DFT results

CuGdAs2(100) slab (P4/nmm), film thickness 7.9 Å | DFT (r2SCAN) (remark: doubtful: it includes the strain energy of another functional's geometry) | surface formation energy 1.11 J/m2
tin(IV) sulfide(001) slab (Fd-3m), film thickness 5.2 Å | PET-MAD-S 1.6 (machine-learned potential) | surface formation energy 0.39 J/m2
Cu5Pt(100) slab (C2/m), film thickness 10.5 Å | AM05 (remark: doubtful: it includes the strain energy of another functional's geometry) | surface formation energy 2.05 J/m2
AlB2 (P6/mmm), (11-20) surface, 7.5 Å film | DFT (PBE) (remark: doubtful: it includes the strain energy of another functional's geometry) | surface formation energy 2.26 J/m2
CuTi2(001) slab (I4/mmm), film thickness 21.2 Å | DFT (r2SCAN) | surface formation energy 2.81 J/m2
rock-salt HfC (Fm-3m), (001) surface, 16.3 Å film | PET-OMat-S (machine-learned potential) | surface formation energy 1.72 J/m2 [measured: HfC (phase not stated): mean surface energy 2.13 J/m² (1723 K, multiphase equilibrium)]
CuNi3 (Pm-3m), (111) surface, 8.1 Å film | DFT (PBEsol) | surface formation energy 2.15 J/m2
ordered InAs0.5Sb0.5(11-20) slab (P3m1), film thickness 9.0 Å | DFT (PBE) | surface formation energy 0.30 J/m2
Ga2NP(11-20) slab (P3m1), film thickness 7.0 Å | DFT (PBE) (remark: doubtful: it includes the strain energy of another functional's geometry) | surface formation energy 0.33 J/m2
Li2MnCoAs2 (P-4m2), (001) surface, 18.7 Å film | DFT (PBE) (remark: doubtful) | surface formation energy 0.34 J/m2
Ni2PAs (C2/m), (010) surface, 8.7 Å film | DFT (r2SCAN) (remark: doubtful: it includes the strain energy of another functional's geometry) | surface formation energy 1.04 J/m2
δ-TiH2 (Fm-3m), (111) surface, 17.9 Å film | DFT (r2SCAN) (remark: doubtful: it includes the strain energy of another functional's geometry) | surface formation energy 1.36 J/m2
TlMo3Se3(0001) slab (P6_3/m), film thickness 8.9 Å | MACE-MPA-0 (machine-learned potential) | surface formation energy 0.71 J/m2
H-lanthanum borate(010) slab (P2_1/m), film thickness 10.3 Å | MACE-MPA-0 (machine-learned potential) | surface formation energy 1.10 J/m2
beta-silicon nitride(0001) slab, film thickness 5.9 Å | PET-OMat-S+D3(BJ) (machine-learned potential) | surface formation energy 3.00 J/m2 [measured: Si3N4 (phase not stated): mean surface energy 1.8 J/m² (clean powder)]
alpha-germanium monotelluride(11-20) slab (R3m), film thickness 10.6 Å | SevenNet-0 (machine-learned potential) | surface formation energy 0.30 J/m2
NiPdCo(100) slab (I4mm), film thickness 6.6 Å | DFT (PBE) | surface formation energy 1.91 J/m2
MgCd2Se3(100) slab (I-4m2), film thickness 4.3 Å | DFT (LDA) (remark: doubtful: it includes the strain energy of another functional's geometry) | surface formation energy 0.41 J/m2
Ni2La2I(11-20) slab (P-6m2), film thickness 8.1 Å | DFT (PBEsol) | surface formation energy 1.02 J/m2
YAlGe (Cmcm), (100) surface, 6.1 Å film | PET-OMAD-S (machine-learned potential) | surface formation energy 1.28 J/m2
W2VGe2Si4(010) slab (Fmmm), film thickness 4.0 Å | DFT (PBE) | surface formation energy 1.89 J/m2
lithium orthothiophosphate(100) slab (I-42m), film thickness 11.1 Å | PW91 (remark: doubtful: it includes the strain energy of another functional's geometry) | surface formation energy 0.52 J/m2
AgS(010) slab (C2/c), film thickness 8.5 Å | DFT (PBE) (remark: doubtful: it includes the strain energy of another functional's geometry) | surface formation energy 0.72 J/m2
SrCeO3 (P3m1), (11-20) surface, 3.9 Å film | PBE+D3(BJ) (remark: doubtful: it includes the strain energy of another functional's geometry) | surface formation energy 0.93 J/m2
L12 Pt3Pd(111) slab, film thickness 6.9 Å | DFT (LDA) (remark: doubtful: it includes the strain energy of another functional's geometry) | surface formation energy 2.14 J/m2
MoHfSi(100) slab (Pnma), film thickness 6.9 Å | DFT (PBEsol) | surface formation energy 3.21 J/m2
Co2Fe2Mn(001) slab (Immm), film thickness 18.4 Å | DFT (PBEsol) (remark: doubtful) | surface formation energy 3.02 J/m2
Sn2Cu2La(100) slab (P4/nmm), film thickness 4.5 Å | DFT (LDA) (remark: doubtful: it includes the strain energy of another functional's geometry) | surface formation energy 1.11 J/m2
ZnIr2Si2(0001) slab (P-3m1), film thickness 16.5 Å | WC (remark: doubtful: it includes the strain energy of another functional's geometry) | surface formation energy 1.45 J/m2
TaTiC2(11-20) slab (R-3m), film thickness 9.4 Å | DFT (PBE) | surface formation energy 3.54 J/m2
FeNiTe2 (P-3m1), (11-20) surface, 7.8 Å film | PET-OMat-S (machine-learned potential) | surface formation energy 0.25 J/m2
TiCoSi (Pnma), (100) surface, 6.1 Å film | DFT (PBEsol) | surface formation energy 2.88 J/m2